Calculated properties

In2 Mg1 P4 Si1 (I-42m) was studied in r²SCAN, where its mass density equals 3.63 g/cm³, its formation energy ΔE_cp relative to the most competing phases equals 7 meV/atom and its cohesion energy equals 3.54 eV per atom.

Within perturbation theory (r2SCAN), Sc3 Se4 Te2 Tl3 (C2/m) (temperature: 900, bands: hse06, carriers: electrons, doping: 19) is found to have a high-frequency dielectric constant ε_∞ used in the AMSET calculation of 9.6.

O11 Ru2 Ti3 (P-1) was studied in r²SCAN, where its net magnetic moment μ equals 0.00 μ_B/atom.

Ca1 Mg1 Sn2 Te4 (P4mm) was studied in r2SCAN+rVV10, where its average volume per atom equals 30.7 A^3/atom.

Within r²SCAN, Hf1 O8 Pd6 (Fm-3m) is found to have a net magnetic moment μ of 0.00 μ_B/atom.

Al1 Sb1 Te1 Zn1 (Pmn21) was studied in r2SCAN+rVV10, where its bulk modulus K equals 54 GPa.

Within HSE06, Mo1 Ru1 Te1 Ti1 (P4/nmm) is found to have a calculated band-gap energy of 0.00 eV.

Within HSE06, F10 Hf2 O2 Sr2 (C2/m) is found to have a calculated E_g (direct) of 5.90 eV.

Ba1 Hf1 Te3 (Pnma) was studied in r2SCAN+rVV10, where its ΔH_f equals -1.39 eV per atom.

Within HSE06, Al2 O5 Ti1 (C2/c) is found to have a calculated band-gap energy of 4.23 eV.

Within r²SCAN, In4 S3 (C2/m) is found to have a ΔH_f of -0.56 eV per atom.

PdAs3 (Im-3) was studied in r²SCAN, where its ρ(300 K) for 8 nm × 8 nm wire from r2SCAN equals 86.0 μΩ-cm.

MgAu2O4 (I41) was studied in r²SCAN, where its net magnetic moment μ equals 0.00 μ_B/atom.

H5 Os1 Tm1 (Cmcm) was studied in HSE06 (remark: 4f levels left out), where its calculated E_g (direct) equals 2.65 eV.

Within r2SCAN+D4, with independent particles, H1 Ta1 W4 (Cmcm) is found to have an imaginary part of the film's refractive index at 248 nm of 3.10 and a refractive index n of the film at 248 nm of 3.24.

Within PBEsol, the Ca1 Co2 Si2 (103) surface (I4/mmm) (nonmagnetic calculation) is found to have an E_surf of 1.69 J/m².

ordered MgSe0.5S0.5 (R3m) was studied in r²SCAN, where its mass density equals 2.71 g/cm³, its formation energy ΔE_cp relative to the most competing phases equals 28 meV/atom and its cohesion energy equals 3.77 eV per atom.

Within r2SCAN+rVV10, Cs8 In27 Sb19 (R3) is found to have a bulk modulus K of 36 GPa.

InTiS2 (P63/mmc) was studied in r²SCAN, where its rms group velocity of electrons at the Fermi energy equals 4.82 10⁵ m/s, its a-axis plasma frequency equals 4.83 eV, its ω_p,b equals 4.83 eV and its c-axis plasma frequency equals 1.78 eV.

ordered Cs0.5Na0.5VSi2O6 (C2/m) (temperature: 300) was studied in Boltzmann equation in PET-OMat, on a structure that the potential relaxed and DFT didn't, where its relative weight of the Wigner coherence term in κ_lat at 300 K (BTE with an ML interatomic potential) equals 4.78 %, its MLIP-BTE ratio of four-phonon to total scattering for heat-conducting modes at T = 300 K equals 4.6 %, its mean free path above which phonons carry half of the heat at 300 K (Boltzmann transport, machine-learned potential) equals 19.6 nm, its a-axis lattice thermal conductivity at 300 K (BTE, machine-learned potential) equals 15.55 W/m·K, its lattice thermal conductivity along the b axis at 300 K from the Boltzmann transport equation with a machine-learning potential equals 14.92 W/m·K and its c-axis κ_lat at 300 K from Boltzmann transport with a machine-learned force field equals 1.62 W/m·K.

ordered GaSb0.5As0.5 (Pna21) (start: r²SCAN, carriers: holes) was studied in G₀W₀@r2SCAN, with spin-orbit coupling where it matters, at 300 K, where its p-type DOS effective mass m_d* at the G₀W₀ level equals 0.28 mₑ.

the Ni2 O7 Sc1 Y1 (010) surface (Imma) (nonmagnetic calculation) was studied in r2SCAN+U, where its vacuum work function equals 3.80 eV.

MgHgTe2 (I-42d) (temperature: 300, mass of: Hg, mass: 107.9) was studied in Boltzmann equation in r2SCAN+rVV10, with Hg's mass set to 107.9, where its wave-like tunneling fraction of the lattice thermal conductivity at 300 K from the Boltzmann transport equation in r2SCAN with the mass of one element altered equals 9.00 %, its four-phonon scattering fraction for heat-carrying modes at 300 K from the Boltzmann transport equation with r2SCAN and an altered atomic mass for one element equals 37.0 %, its mean free path Λ_50 at which the normalized cumulative κ_lat reaches 0.5 (r²SCAN BTE, one element's mass modified, T = 300 K) equals 33.1 nm, its a-axis lattice thermal conductivity κ_lat at 300 K with mass substitution on one element (r2SCAN, phonon BTE) equals 1.00 W/m·K, its κ_l,b (300 K, BTE, r2SCAN, mass substitution on one element) equals 1.00 W/m·K and its phonon thermal conductivity in the c direction at 300 K from the BTE with r2SCAN force constants and one element assigned a different mass equals 0.97 W/m·K.

Within PBEsol, Al1 Li3 Pd4 (Im-3m) is found to have a net magnetic moment μ of 0.00 μ_B/atom.